{"compound": "amorphous InGaZnO4 (cooled at 270 K/ps)", "system": "In atom (bonded to 6 O at 2.12 to 2.32 Å), defect-free, quenched sample 8", "method": "HSE06 on r2SCAN geometries", "remark": "such values missed their lab check, which had only other elements; a learned potential made the glass; the sign means little, as η is near 1", "quadrupole coupling C_Q of ¹¹⁵In [MHz]": -93}
{"compound": "In2O3 (amorphous)", "system": "In atom (bonded to 5 O at 2.08 to 2.24 Å) (the lower in coupling of 2 such), defect-free quenched configuration #3", "method": "DFT (r2SCAN)", "remark": "such values missed their lab check, which had only other elements; a learned potential made the glass", "quadrupole coupling C_Q of ¹¹⁵In [MHz]": 97, "field-gradient asymmetry η": 0.82}